Ir2PtRuSi4 [Pm] by DFT-PBE -> formation energy from the elements -0.7 eV per atom
rock-salt YSe [Fm-3m] by PET-MAD-S 1.6 (machine-learned potential) -> formation energy from the elements -2.0 eV per atom
NbNiAl [Amm2] by DFT-PBE -> formation energy from the elements -0.4 eV per atom
TiWN2 [P3m1] by SevenNet-l3i5 (machine-learned potential) -> formation energy from the elements -0.8 eV per atom